Relaxed structures from a DFT study of Y on B's site at the coherent twin boundary on (111) in BP (F-43m); a rotation twin

They can include metastable forms, forms that only their symmetry keeps from distorting, and reference structures, such as a clean host or a free molecule. Many lattices were held, and may come from another functional. Learned potentials proposed many of the starting structures, and made any amorphous part.

A periodic cell with the fault and a point defect at one site (167 B, 168 P and 1 Y atoms), relaxed in r2SCAN:
336
Lattice="9.6139 -5.5506 0 0 11.1011 0 0 0 36.678" pbc="T T T"
P 9.602 -5.545 1.919
P 4.795 -2.768 1.916
P 8.001 -2.768 1.917
P 3.193 0.006 1.919
P 6.398 0.006 1.92
P 9.602 0.005 1.917
P 1.591 2.781 1.919
P 4.795 2.781 1.919
P 7.998 2.781 1.916
P 3.193 5.556 1.919
P 6.397 5.557 1.917
P 1.59 8.332 1.917
B 6.397 -3.691 2.563
B 9.602 -3.694 2.57
B 4.795 -0.918 2.571
B 7.999 -0.919 2.57
B 3.192 1.857 2.571
B 6.397 1.856 2.571
B 9.599 1.855 2.563
B 1.59 4.632 2.57
B 4.795 4.632 2.57
B 7.998 4.632 2.568
B 3.192 7.408 2.568
B 1.59 10.182 2.57
P 6.393 -3.687 4.517
P 9.597 -3.691 4.529
P 4.791 -0.916 4.53
P 7.995 -0.916 4.53
P 3.188 1.859 4.53
P 6.393 1.858 4.53
P 9.593 1.857 4.517
P 1.585 4.635 4.529
P 4.793 4.635 4.529
P 7.994 4.634 4.525
P 3.188 7.411 4.525
P 1.586 10.183 4.529
B 3.189 -1.842 5.181
B 6.393 -1.84 5.182
B 9.596 -1.841 5.182
B 1.585 0.933 5.18
B 4.79 0.934 5.182
B 7.995 0.933 5.182
B 3.189 3.711 5.18
B 6.394 3.709 5.181
B 9.595 3.702 5.17
B 1.579 6.49 5.17
B 4.796 6.491 5.17
B 7.988 6.488 5.17
P 3.188 -1.84 7.14
P 6.392 -1.837 7.143
P 9.594 -1.839 7.141
P 1.577 0.929 7.137
P 4.789 0.936 7.141
P 7.991 0.933 7.143
P 3.188 3.72 7.137
P 6.392 3.71 7.14
P 9.588 3.7 7.123
P 1.575 6.498 7.123
P 4.794 6.498 7.123
P 7.978 6.488 7.123
B 9.563 5.544 7.748
B 3.184 5.598 7.748
B 4.793 -2.76 7.797
B 7.992 -2.766 7.796
B 3.187 0.006 7.793
B 6.392 0.01 7.801
B 9.596 0.012 7.796
B 1.582 2.787 7.786
B 4.793 2.787 7.793
B 7.991 2.78 7.797
B 6.384 5.561 7.791
B 1.58 8.343 7.791
P 9.556 5.537 9.705
P 3.188 5.608 9.705
P 4.796 -2.758 9.787
P 7.989 -2.765 9.785
P 3.191 0.003 9.776
P 6.382 0.016 9.789
P 9.594 0.014 9.785
P 1.586 2.785 9.771
P 4.797 2.786 9.776
P 7.992 2.776 9.787
P 6.387 5.563 9.781
P 1.581 8.339 9.781
B 1.539 0.892 10.322
B 3.202 3.772 10.322
B 9.601 -1.843 10.433
B 6.396 3.711 10.449
B 9.589 3.7 10.443
B 1.583 6.493 10.436
B 4.795 6.498 10.443
B 7.987 6.483 10.436
B 3.188 9.257 10.449
B 6.394 -1.831 10.457
B 4.782 0.94 10.466
B 7.988 0.928 10.457
P 1.226 0.6 12.178
P 3.298 4.19 12.177
P 6.407 -1.827 12.426
P 7.991 0.916 12.426
P 4.761 0.952 12.439
P 9.569 3.64 12.424
P 0.002 3.7 12.39
P 6.413 3.701 12.418
P 1.569 6.528 12.411
P 4.837 6.545 12.424
P 7.951 6.479 12.411
P 3.206 9.248 12.418
B 9.537 -3.746 13.041
B 1.604 4.715 13.041
B 6.404 -3.651 13.076
B 4.801 -0.904 13.082
B 8.012 -0.925 13.082
B 6.389 1.845 13.082
B 9.569 1.831 13.076
B 8.004 4.623 13.078
B 4.892 4.727 13.082
B 3.203 7.409 13.078
B 1.557 10.052 13.082
Y 2.514 2.249 13.385
P 6.43 -3.705 15.048
P 8.03 -0.935 15.047
P 8.024 4.61 15.048
P 0.015 7.386 15.048
P 3.225 7.399 15.048
P 4.827 -0.943 15.057
P 0.021 1.814 15.055
P 6.436 1.843 15.057
P 1.645 4.626 15.055
P 4.832 4.626 15.056
P 1.615 10.155 15.057
P 3.321 1.783 15.622
B 4.832 -2.787 15.717
B 8.037 -2.78 15.707
B 6.427 -0.01 15.713
B 8.035 2.761 15.717
B 0.017 5.532 15.707
B 6.435 5.545 15.715
B 3.237 5.55 15.715
B 1.62 8.307 15.715
B 0.017 11.074 15.715
B 3.232 -0.113 15.817
B 1.618 2.767 15.815
B 4.918 2.808 15.817
P 8.04 -2.786 17.682
P 6.435 -0.014 17.68
P 1.606 2.774 17.738
P 8.04 2.766 17.688
P 0.024 5.533 17.682
P 3.232 5.541 17.684
P 6.439 5.541 17.688
P 1.626 8.306 17.688
P 4.83 8.308 17.688
P 0.023 11.084 17.684
P 3.229 -0.078 17.751
P 4.887 2.794 17.751
B 8.038 -4.635 18.336
B 6.433 -1.864 18.333
B 8.037 0.913 18.333
B 1.625 6.458 18.336
B 4.835 6.461 18.339
B 0.027 9.235 18.339
B 1.624 0.899 18.352
B 4.838 0.908 18.351
B 0.01 3.695 18.369
B 3.239 3.696 18.352
B 6.468 3.707 18.39
B 3.229 9.198 18.39
P 8.036 -4.636 20.302
P 6.433 -1.863 20.299
P 1.623 0.909 20.31
P 4.834 0.91 20.308
P 8.035 0.913 20.299
P 0.013 3.694 20.319
P 3.23 3.692 20.31
P 6.451 3.699 20.33
P 1.625 6.461 20.302
P 4.831 6.462 20.304
P 0.025 9.239 20.304
P 3.228 9.217 20.33
B 6.432 -3.712 20.953
B 4.83 -0.942 20.959
B 8.028 -0.934 20.963
B 0.021 1.839 20.959
B 3.228 1.837 20.954
B 6.436 1.84 20.959
B 1.623 4.614 20.959
B 4.835 4.615 20.962
B 8.046 4.62 20.971
B 0.023 7.388 20.953
B 3.227 7.375 20.972
B 1.626 10.158 20.962
P 6.429 -3.711 22.914
P 1.621 -0.937 22.92
P 4.828 -0.937 22.918
P 8.027 -0.933 22.919
P 0.019 1.84 22.918
P 3.225 1.839 22.915
P 6.431 1.839 22.918
P 1.621 4.616 22.918
P 4.827 4.616 22.92
P 8.038 4.619 22.924
P 0.02 7.39 22.914
P 3.224 7.382 22.924
B 8.029 -2.784 23.568
B 0.022 -0.008 23.575
B 3.224 -0.011 23.567
B 6.427 -0.009 23.572
B 1.621 2.765 23.567
B 4.827 2.765 23.567
B 8.032 2.766 23.568
B 0.017 5.541 23.568
B 3.223 5.536 23.575
B 6.43 5.542 23.569
B 1.621 8.313 23.569
B 4.826 8.313 23.568
P 4.822 -2.784 25.525
P 8.026 -2.783 25.525
P 0.017 -0.007 25.529
P 3.22 -0.008 25.525
P 6.424 -0.008 25.527
P 1.617 2.767 25.525
P 4.822 2.767 25.525
P 8.027 2.767 25.525
P 0.015 5.543 25.525
P 3.219 5.54 25.529
P 6.425 5.543 25.526
P 1.617 8.317 25.525
B 8.026 -4.633 26.179
B 3.219 -1.858 26.177
B 6.423 -1.858 26.178
B 1.618 0.918 26.179
B 4.821 0.918 26.178
B 8.026 0.918 26.178
B 0.014 3.693 26.177
B 3.219 3.691 26.179
B 6.424 3.693 26.177
B 1.616 6.467 26.178
B 4.821 6.467 26.179
B 0.015 9.243 26.179
P 8.02 -4.63 28.159
P 3.214 -1.855 28.159
P 6.418 -1.855 28.159
P 1.612 0.92 28.16
P 4.816 0.92 28.159
P 8.021 0.92 28.159
P 0.009 3.695 28.159
P 3.214 3.695 28.16
P 6.418 3.695 28.159
P 1.611 6.47 28.159
P 4.816 6.47 28.159
P 0.009 9.246 28.159
B 4.815 -2.78 28.815
B 8.02 -2.78 28.815
B 0.008 -0.005 28.815
B 3.213 -0.005 28.815
B 6.417 -0.005 28.815
B 1.61 2.771 28.816
B 4.815 2.771 28.815
B 8.02 2.771 28.815
B 0.008 5.546 28.815
B 3.213 5.546 28.815
B 6.418 5.546 28.815
B 1.611 8.321 28.815
P 4.811 -2.778 30.77
P 8.015 -2.778 30.77
P 0.004 -0.003 30.77
P 3.208 -0.003 30.77
P 6.413 -0.003 30.77
P 1.606 2.773 30.77
P 4.811 2.773 30.77
P 8.015 2.772 30.77
P 0.004 5.548 30.77
P 3.208 5.548 30.77
P 6.413 5.548 30.77
P 1.606 8.323 30.77
B 6.412 -3.702 31.421
B 1.605 -0.927 31.421
B 4.81 -0.927 31.421
B 8.014 -0.927 31.421
B 0.003 1.848 31.421
B 3.207 1.848 31.421
B 6.412 1.848 31.421
B 1.605 4.624 31.421
B 4.81 4.623 31.421
B 8.014 4.623 31.421
B 0.003 7.399 31.421
B 3.208 7.399 31.421
P 6.408 -3.7 33.379
P 9.612 -3.7 33.378
P 1.6 -0.925 33.378
P 4.805 -0.925 33.379
P 8.01 -0.925 33.379
P 3.203 1.85 33.379
P 6.407 1.85 33.379
P 9.612 1.85 33.379
P 1.601 4.626 33.379
P 4.805 4.626 33.378
P 8.01 4.626 33.378
P 3.203 7.401 33.378
B 8.009 -4.625 34.03
B 3.202 -1.849 34.029
B 6.407 -1.849 34.029
B 9.612 -1.85 34.029
B 1.6 0.926 34.03
B 4.804 0.926 34.03
B 8.009 0.926 34.029
B 3.202 3.701 34.03
B 6.406 3.701 34.029
B 9.611 3.701 34.029
B 1.6 6.476 34.03
B 4.804 6.477 34.029
P 8.005 -4.622 35.987
P 3.197 -1.847 35.986
P 6.403 -1.847 35.987
P 9.607 -1.847 35.986
P 1.595 0.928 35.988
P 4.8 0.928 35.988
P 8.004 0.928 35.987
P 3.198 3.703 35.988
P 6.402 3.703 35.986
P 9.606 3.703 35.987
P 1.595 6.478 35.987
P 4.8 6.479 35.987
B 9.606 -5.547 36.639
B 4.799 -2.771 36.637
B 8.005 -2.771 36.637
B 3.197 0.004 36.639
B 6.402 0.004 36.639
B 9.606 0.003 36.637
B 1.595 2.779 36.639
B 4.799 2.779 36.639
B 8.003 2.779 36.637
B 3.197 5.554 36.639
B 6.401 5.554 36.637
B 1.594 8.33 36.637

A periodic cell with the fault and a point defect at one site (167 B, 168 P and 1 Y atoms), relaxed in r2SCAN:
336
Lattice="9.6139 -5.5506 0 0 11.1011 0 0 0 36.678" pbc="T T T"
P 8.004 -2.773 1.926
P 3.197 0.002 1.926
P 6.402 0.003 1.926
P 9.606 0.003 1.925
P 1.595 2.778 1.926
P 4.799 2.778 1.925
P 8.004 2.778 1.926
P 3.197 5.554 1.926
P 6.402 5.554 1.926
P 9.607 5.553 1.926
P 1.595 8.329 1.925
P 4.8 8.328 1.925
B 9.606 -3.697 2.577
B 4.799 -0.923 2.575
B 8.003 -0.922 2.576
B 3.196 1.853 2.577
B 6.401 1.854 2.575
B 9.606 1.854 2.576
B 1.594 4.629 2.575
B 4.799 4.629 2.576
B 8.003 4.629 2.577
B 3.197 7.405 2.576
B 6.401 7.404 2.577
B 1.594 10.179 2.577
P 9.602 -3.695 4.536
P 4.795 -0.921 4.533
P 7.999 -0.92 4.534
P 3.193 1.855 4.535
P 6.397 1.856 4.532
P 9.602 1.856 4.534
P 1.59 4.632 4.532
P 4.795 4.631 4.534
P 8 4.631 4.535
P 3.194 7.407 4.533
P 6.398 7.406 4.536
P 1.591 10.181 4.536
B 6.396 -1.844 5.186
B 9.601 -1.844 5.185
B 1.59 0.93 5.187
B 4.795 0.928 5.183
B 7.997 0.932 5.182
B 3.191 3.708 5.182
B 6.396 3.706 5.185
B 9.602 3.706 5.187
B 1.592 6.483 5.183
B 4.794 6.482 5.186
B 8 6.481 5.187
B 3.193 9.256 5.186
P 6.393 -1.842 7.144
P 9.598 -1.839 7.142
P 1.587 0.932 7.145
P 4.79 0.928 7.138
P 7.994 0.935 7.137
P 3.186 3.708 7.137
P 6.39 3.706 7.142
P 9.599 3.708 7.144
P 1.59 6.486 7.138
P 4.791 6.484 7.144
P 7.996 6.483 7.144
P 3.191 9.258 7.144
B 7.994 -2.766 7.794
B 3.19 0.005 7.797
B 6.394 0.008 7.798
B 9.599 0.02 7.783
B 1.586 2.784 7.793
B 4.781 2.776 7.782
B 7.995 2.783 7.792
B 3.189 5.558 7.798
B 6.391 5.559 7.794
B 9.599 5.558 7.8
B 1.589 8.334 7.797
B 4.792 8.333 7.8
P 7.993 -2.759 9.775
P 3.188 0.005 9.78
P 6.391 0.009 9.783
P 9.597 0.032 9.756
P 1.581 2.791 9.774
P 4.77 2.772 9.756
P 7.986 2.784 9.774
P 3.186 5.56 9.783
P 6.384 5.556 9.775
P 9.599 5.558 9.784
P 1.588 8.336 9.78
P 4.788 8.335 9.785
B 6.39 -1.84 10.443
B 9.595 -1.802 10.392
B 1.589 0.936 10.437
B 4.785 0.93 10.44
B 7.993 0.939 10.437
B 3.183 3.708 10.436
B 6.357 3.691 10.392
B 9.596 3.704 10.437
B 1.587 6.49 10.44
B 4.788 6.485 10.443
B 7.992 6.485 10.431
B 3.187 9.259 10.446
P 9.598 -1.797 12.324
P 6.354 3.685 12.324
P 6.39 -1.838 12.405
P 1.594 0.933 12.394
P 4.787 0.926 12.405
P 7.994 0.936 12.4
P 3.185 3.708 12.4
P 9.601 3.702 12.394
P 1.59 6.491 12.405
P 4.785 6.484 12.405
P 7.994 6.484 12.388
P 3.177 9.265 12.408
B 9.611 -3.632 12.931
B 7.95 4.591 12.931
B 7.994 -0.91 13.049
B 4.784 4.631 13.049
B 6.397 7.406 13.047
B 4.783 -0.923 13.07
B 6.386 1.848 13.056
B 3.191 1.859 13.064
B 9.598 1.855 13.064
B 1.592 4.644 13.055
B 3.19 7.418 13.07
B 1.578 10.188 13.079
P 0.092 2.343 14.789
P 7.63 4.297 14.789
P 4.786 -0.936 15.042
P 7.979 -0.876 15.028
P 3.209 1.848 15.035
P 6.366 1.788 15.041
P 4.747 4.627 15.028
P 1.633 4.691 15.041
P 0.002 7.396 15.035
P 3.202 7.421 15.042
P 6.411 7.398 15.007
P 1.558 10.201 15.054
B 8.012 -2.688 15.657
B 3.185 -0.007 15.7
B 6.364 -0.021 15.693
B 9.613 0.005 15.695
B 7.967 2.65 15.699
B 4.8 2.77 15.695
B 1.687 2.873 15.699
B 6.333 5.504 15.658
B 3.199 5.597 15.693
B 1.597 8.344 15.699
B 4.807 8.324 15.697
Y 8.924 -5.153 15.994
P 8.054 -2.779 17.671
P 3.231 -0.011 17.675
P 6.424 -0.018 17.665
P 1.627 2.773 17.673
P 4.819 2.756 17.665
P 8.024 2.752 17.674
P 0.021 5.546 17.665
P 3.225 5.543 17.665
P 6.431 5.512 17.671
P 1.623 8.305 17.674
P 4.825 8.313 17.663
P 0.118 11.031 18.23
B 6.427 -1.872 18.323
B 4.83 0.908 18.334
B 8.029 0.903 18.332
B 0.032 3.697 18.331
B 3.23 3.692 18.331
B 6.426 3.67 18.331
B 1.627 6.461 18.334
B 4.832 6.468 18.323
B 3.223 9.238 18.33
B 1.713 0.955 18.434
B 8.029 6.463 18.43
B 0.027 9.137 18.434
P 6.433 -1.87 20.298
P 4.834 0.912 20.305
P 8.035 0.903 20.305
P 0.026 3.687 20.3
P 3.233 3.688 20.304
P 6.431 3.68 20.301
P 1.625 6.455 20.305
P 4.834 6.462 20.298
P 3.229 9.234 20.297
P 1.681 0.941 20.368
P 8.014 6.471 20.354
P 0.023 9.171 20.368
B 4.831 -0.941 20.95
B 3.228 7.384 20.95
B 8.033 -0.945 20.953
B 0.033 1.843 20.968
B 6.435 1.831 20.956
B 3.262 1.854 21.006
B 1.629 4.608 20.956
B 4.832 4.613 20.952
B 8.032 4.597 20.968
B 0.023 7.345 21.007
B 6.419 7.393 20.984
B 1.633 10.156 20.968
P 4.829 -0.94 22.916
P 8.032 -0.943 22.918
P 0.024 1.839 22.926
P 3.245 1.846 22.947
P 6.433 1.835 22.92
P 1.625 4.609 22.92
P 4.83 4.612 22.918
P 8.031 4.607 22.926
P 0.021 7.364 22.947
P 3.227 7.385 22.916
P 6.422 7.391 22.935
P 1.628 10.159 22.925
B 8.031 -2.789 23.576
B 3.23 -0.013 23.576
B 6.43 -0.015 23.57
B 1.628 2.763 23.579
B 4.839 2.767 23.587
B 8.033 2.755 23.579
B 0.021 5.523 23.588
B 3.226 5.536 23.57
B 6.428 5.537 23.576
B 1.624 8.306 23.576
B 4.822 8.314 23.579
B 0.022 11.086 23.571
P 8.029 -2.787 25.533
P 3.224 -0.013 25.533
P 6.427 -0.013 25.529
P 1.621 2.764 25.535
P 4.831 2.767 25.539
P 8.029 2.761 25.535
P 0.017 5.53 25.539
P 3.223 5.538 25.529
P 6.426 5.538 25.533
P 1.621 8.312 25.533
P 4.821 8.316 25.534
P 0.018 11.088 25.53
B 6.425 -1.862 26.184
B 1.62 0.913 26.183
B 4.826 0.914 26.185
B 8.028 0.91 26.186
B 0.017 3.684 26.191
B 3.223 3.689 26.186
B 6.429 3.69 26.191
B 1.619 6.461 26.185
B 4.823 6.465 26.184
B 8.028 6.464 26.183
B 0.017 9.238 26.183
B 3.22 9.239 26.188
P 6.421 -1.859 28.166
P 1.615 0.916 28.166
P 4.82 0.916 28.167
P 8.023 0.915 28.167
P 0.012 3.689 28.17
P 3.217 3.692 28.167
P 6.423 3.692 28.17
P 1.614 6.466 28.167
P 4.818 6.467 28.166
P 8.024 6.466 28.166
P 0.013 9.242 28.166
P 3.216 9.242 28.168
B 8.022 -2.785 28.823
B 3.216 -0.008 28.823
B 6.421 -0.009 28.823
B 1.614 2.766 28.824
B 4.819 2.767 28.823
B 8.024 2.766 28.823
B 0.011 5.541 28.823
B 3.216 5.542 28.823
B 6.421 5.543 28.824
B 1.614 8.317 28.823
B 4.818 8.317 28.823
B 0.012 11.092 28.822
P 8.018 -2.781 30.778
P 3.212 -0.006 30.778
P 6.416 -0.006 30.778
P 1.61 2.769 30.778
P 4.814 2.769 30.778
P 8.019 2.769 30.778
P 0.007 5.545 30.778
P 3.212 5.545 30.778
P 6.416 5.545 30.778
P 1.609 8.32 30.778
P 4.814 8.32 30.778
P 0.007 11.095 30.777
B 4.813 -0.93 31.429
B 8.018 -0.931 31.429
B 0.006 1.845 31.428
B 3.211 1.845 31.429
B 6.416 1.845 31.428
B 1.609 4.62 31.429
B 4.813 4.62 31.429
B 8.018 4.62 31.428
B 0.007 7.395 31.429
B 3.211 7.395 31.429
B 6.415 7.395 31.429
B 1.609 10.171 31.428
P 4.809 -0.928 33.386
P 8.014 -0.928 33.386
P 0.002 1.847 33.386
P 3.207 1.847 33.387
P 6.412 1.847 33.386
P 1.605 4.623 33.386
P 4.809 4.623 33.386
P 8.014 4.623 33.386
P 0.002 7.398 33.387
P 3.207 7.398 33.386
P 6.411 7.398 33.387
P 1.605 10.173 33.386
B 6.411 -1.852 34.037
B 1.604 0.923 34.037
B 4.809 0.923 34.037
B 8.013 0.923 34.037
B 0.001 3.698 34.037
B 3.206 3.698 34.037
B 6.411 3.698 34.037
B 1.604 6.473 34.037
B 4.808 6.473 34.037
B 8.013 6.473 34.037
B 0.001 9.249 34.037
B 3.206 9.249 34.037
P 9.611 -1.85 35.995
P 6.407 -1.85 35.995
P 1.6 0.925 35.995
P 4.804 0.925 35.995
P 8.009 0.925 35.995
P 3.202 3.7 35.995
P 6.407 3.701 35.995
P 9.611 3.701 35.995
P 1.6 6.476 35.995
P 4.804 6.476 35.995
P 8.009 6.476 35.995
P 3.202 9.251 35.995
B 8.008 -2.775 36.646
B 3.201 0 36.646
B 6.406 0.001 36.646
B 9.61 0.001 36.645
B 1.599 2.775 36.646
B 4.803 2.776 36.645
B 8.008 2.776 36.646
B 3.201 5.551 36.646
B 6.406 5.551 36.646
B 9.61 5.551 36.646
B 1.599 8.327 36.646
B 4.804 8.326 36.645

A periodic cell with the fault and a point defect at one site (167 B, 168 P and 1 Y atoms), relaxed in r2SCAN:
336
Lattice="9.6139 -5.5506 0 0 11.1011 0 0 0 36.678" pbc="T T T"
P 4.814 -2.771 1.927
P 8.019 -2.771 1.927
P 0.007 0.004 1.928
P 3.211 0.004 1.927
P 6.416 0.004 1.927
P 1.61 2.78 1.927
P 4.814 2.78 1.926
P 8.018 2.78 1.927
P 0.007 5.555 1.927
P 3.212 5.555 1.927
P 6.416 5.555 1.927
P 1.609 8.33 1.927
B 6.418 -3.695 2.578
B 1.61 -0.92 2.579
B 4.815 -0.92 2.578
B 8.02 -0.92 2.577
B 0.008 1.855 2.579
B 3.213 1.855 2.579
B 6.417 1.856 2.577
B 1.611 4.63 2.578
B 4.815 4.63 2.577
B 8.019 4.63 2.579
B 0.008 7.406 2.578
B 3.213 7.406 2.577
P 6.421 -3.694 4.536
P 1.614 -0.919 4.537
P 4.819 -0.918 4.536
P 8.024 -0.917 4.534
P 0.012 1.857 4.537
P 3.216 1.857 4.537
P 6.42 1.858 4.534
P 1.615 4.632 4.536
P 4.819 4.631 4.534
P 8.023 4.632 4.537
P 0.012 7.408 4.536
P 3.218 7.407 4.534
B 8.024 -4.619 5.188
B 3.218 -1.843 5.187
B 6.424 -1.842 5.184
B 1.615 0.932 5.189
B 4.82 0.933 5.188
B 8.022 0.934 5.184
B 0.013 3.708 5.187
B 3.218 3.708 5.188
B 6.421 3.707 5.188
B 1.617 6.484 5.184
B 4.82 6.48 5.184
B 0.012 9.258 5.189
P 8.027 -4.618 7.146
P 3.224 -1.844 7.144
P 6.428 -1.842 7.138
P 1.618 0.933 7.146
P 4.824 0.934 7.145
P 8.024 0.936 7.14
P 0.017 3.712 7.144
P 3.222 3.709 7.145
P 6.424 3.708 7.146
P 1.621 6.486 7.139
P 4.824 6.48 7.14
P 0.015 9.259 7.146
B 4.834 -2.773 7.784
B 8.028 -2.766 7.794
B 0.016 0.008 7.801
B 3.224 0.009 7.795
B 6.426 0.008 7.799
B 1.621 2.785 7.796
B 4.823 2.784 7.802
B 8.026 2.784 7.798
B 0.016 5.571 7.784
B 3.221 5.559 7.799
B 6.425 5.557 7.798
B 1.62 8.334 7.795
P 4.845 -2.779 9.757
P 8.034 -2.76 9.775
P 0.016 0.008 9.785
P 3.231 0.006 9.776
P 6.429 0.009 9.784
P 1.623 2.792 9.777
P 4.827 2.785 9.786
P 8.027 2.785 9.782
P 0.018 5.582 9.757
P 3.224 5.56 9.785
P 6.428 5.556 9.781
P 1.629 8.334 9.776
B 8.026 -4.614 10.438
B 3.258 -1.86 10.393
B 6.433 -1.843 10.438
B 1.623 0.934 10.433
B 4.828 0.935 10.444
B 8.029 0.939 10.442
B 0.02 3.748 10.393
B 3.225 3.71 10.445
B 6.428 3.709 10.447
B 1.622 6.489 10.438
B 4.83 6.48 10.442
B 0.018 9.255 10.438
P 3.261 -1.865 12.326
P 0.017 3.753 12.326
P 8.022 -4.617 12.395
P 6.431 -1.843 12.401
P 1.621 0.933 12.39
P 4.83 0.933 12.406
P 8.025 0.939 12.407
P 3.226 3.712 12.407
P 6.438 3.714 12.409
P 1.622 6.487 12.402
P 4.829 6.476 12.407
P 0.014 9.252 12.396
B 1.666 -0.96 12.933
B 0.004 1.919 12.933
B 3.218 1.855 13.048
B 6.424 -3.692 13.066
B 4.832 -0.92 13.051
B 8.024 -0.907 13.057
B 6.426 1.867 13.071
B 1.621 4.64 13.051
B 4.832 4.627 13.072
B 8.037 4.638 13.08
B 0.017 7.406 13.066
B 3.229 7.398 13.057
P 9.523 -3.208 14.79
P 1.986 9.847 14.791
P 4.869 -0.925 15.029
P 7.982 -0.86 15.042
P 3.205 1.847 15.008
P 9.613 1.845 15.037
P 6.413 1.87 15.043
P 4.829 4.614 15.044
P 1.636 4.674 15.03
P 3.249 7.338 15.042
P 6.407 7.399 15.037
P 8.058 4.649 15.055
B 7.928 -2.678 15.7
B 3.283 -0.047 15.659
B 6.416 0.046 15.694
B 4.809 2.773 15.699
B 8.018 2.793 15.701
B 1.603 2.862 15.658
B 3.251 5.529 15.695
B 6.431 5.543 15.701
B 0.002 5.555 15.696
B 1.647 8.2 15.7
B 4.815 8.32 15.696
Y 0.692 0.396 15.995
P 7.988 -2.778 17.675
P 3.184 -0.039 17.672
P 6.39 -0.008 17.666
P 9.594 -0.005 17.666
P 1.561 2.772 17.672
P 4.791 2.763 17.665
P 7.992 2.754 17.675
P 3.191 5.533 17.666
P 6.384 5.54 17.676
P 1.591 8.302 17.675
P 4.796 8.307 17.666
P 9.497 5.48 18.231
B 6.385 -1.859 18.332
B 9.583 -1.853 18.333
B 4.783 0.917 18.325
B 7.988 0.911 18.335
B 3.189 3.678 18.325
B 6.392 3.688 18.332
B 1.585 6.454 18.333
B 4.785 6.458 18.335
B 3.189 9.221 18.333
B 1.586 0.913 18.431
B 9.587 3.586 18.435
B 7.902 6.505 18.436
P 6.382 -1.863 20.305
P 9.589 -1.863 20.302
P 4.781 0.911 20.299
P 7.99 0.904 20.306
P 3.182 3.68 20.299
P 6.385 3.684 20.298
P 1.58 6.453 20.306
P 4.781 6.463 20.306
P 3.184 9.231 20.302
P 1.6 0.921 20.355
P 9.592 3.621 20.369
P 7.934 6.492 20.37
B 9.582 -3.708 20.97
B 4.782 -0.938 20.954
B 7.985 -0.942 20.957
B 3.196 1.842 20.986
B 6.387 1.833 20.951
B 9.592 1.795 21.008
B 1.582 4.605 20.954
B 4.784 4.61 20.951
B 7.982 4.606 20.969
B 3.179 7.382 20.957
B 6.352 7.405 21.008
B 1.582 10.147 20.969
P 9.591 -3.711 22.927
P 4.784 -0.938 22.92
P 7.99 -0.942 22.921
P 3.194 1.84 22.936
P 6.388 1.835 22.917
P 9.593 1.814 22.948
P 1.582 4.608 22.92
P 4.786 4.611 22.917
P 7.987 4.609 22.926
P 3.182 7.386 22.922
P 6.37 7.397 22.948
P 1.584 10.157 22.927
B 7.986 -2.788 23.58
B 3.186 -0.014 23.577
B 6.389 -0.015 23.571
B 9.594 -0.028 23.589
B 1.584 2.761 23.577
B 4.793 2.764 23.58
B 7.99 2.756 23.577
B 3.184 5.535 23.571
B 6.384 5.538 23.577
B 9.593 5.535 23.572
B 1.581 8.306 23.58
B 4.776 8.318 23.589
P 7.993 -2.787 25.536
P 3.189 -0.013 25.535
P 6.392 -0.012 25.531
P 9.597 -0.021 25.541
P 1.586 2.763 25.535
P 4.793 2.765 25.535
P 7.993 2.761 25.534
P 3.187 5.538 25.531
P 6.39 5.538 25.534
P 9.596 5.538 25.531
P 1.586 8.312 25.536
P 4.783 8.317 25.541
B 6.391 -1.861 26.187
B 9.597 -1.866 26.193
B 1.586 0.913 26.185
B 4.792 0.914 26.186
B 7.995 0.911 26.187
B 3.19 3.689 26.186
B 6.394 3.689 26.19
B 9.597 3.688 26.185
B 1.586 6.461 26.187
B 4.789 6.464 26.186
B 7.994 6.463 26.184
B 3.185 9.24 26.193
P 6.396 -1.858 28.168
P 9.601 -1.861 28.171
P 1.59 0.916 28.167
P 4.795 0.916 28.167
P 7.999 0.916 28.168
P 3.192 3.692 28.168
P 6.397 3.692 28.17
P 9.601 3.691 28.167
P 1.59 6.466 28.168
P 4.794 6.467 28.168
P 7.999 6.467 28.167
P 3.191 9.243 28.171
B 7.999 -2.784 28.825
B 3.193 -0.008 28.825
B 6.397 -0.008 28.825
B 9.602 -0.009 28.825
B 1.591 2.766 28.825
B 4.795 2.767 28.824
B 8 2.767 28.824
B 3.193 5.542 28.825
B 6.397 5.543 28.824
B 9.602 5.542 28.823
B 1.59 8.317 28.825
B 4.795 8.318 28.825
P 8.003 -2.781 30.78
P 3.196 -0.005 30.78
P 6.401 -0.005 30.78
P 9.606 -0.006 30.78
P 1.594 2.769 30.78
P 4.799 2.77 30.779
P 8.003 2.77 30.779
P 3.196 5.545 30.78
P 6.401 5.546 30.779
P 9.606 5.545 30.779
P 1.593 8.32 30.78
P 4.799 8.32 30.78
B 9.606 -3.706 31.43
B 4.8 -0.93 31.43
B 8.004 -0.93 31.43
B 3.197 1.845 31.431
B 6.402 1.845 31.43
B 9.606 1.845 31.43
B 1.595 4.62 31.43
B 4.799 4.621 31.43
B 8.004 4.621 31.43
B 3.197 7.396 31.43
B 6.402 7.396 31.431
B 1.595 10.171 31.43
P 9.611 -3.703 33.388
P 4.804 -0.927 33.388
P 8.008 -0.927 33.388
P 3.201 1.848 33.388
P 6.406 1.849 33.388
P 9.61 1.848 33.388
P 1.599 4.624 33.388
P 4.803 4.624 33.388
P 8.008 4.624 33.388
P 3.201 7.399 33.388
P 6.406 7.399 33.388
P 1.599 10.174 33.387
B 6.407 -1.851 34.039
B 9.611 -1.852 34.039
B 1.6 0.923 34.039
B 4.804 0.924 34.038
B 8.009 0.924 34.039
B 3.202 3.699 34.039
B 6.407 3.699 34.038
B 9.611 3.699 34.039
B 1.6 6.474 34.039
B 4.804 6.474 34.039
B 8.009 6.474 34.039
B 3.202 9.25 34.038
P 8.013 -4.624 35.997
P 3.206 -1.849 35.996
P 6.411 -1.848 35.997
P 1.604 0.926 35.997
P 4.809 0.927 35.996
P 8.013 0.927 35.996
P 0.002 3.702 35.996
P 3.206 3.702 35.996
P 6.411 3.702 35.996
P 1.604 6.477 35.996
P 4.809 6.477 35.997
P 0.002 9.252 35.997
B 4.81 -2.773 36.647
B 8.014 -2.773 36.647
B 0.003 0.002 36.648
B 3.207 0.002 36.647
B 6.412 0.002 36.647
B 1.605 2.777 36.647
B 4.809 2.777 36.647
B 8.014 2.778 36.647
B 0.003 5.553 36.647
B 3.207 5.553 36.647
B 6.412 5.553 36.648
B 1.605 8.328 36.647
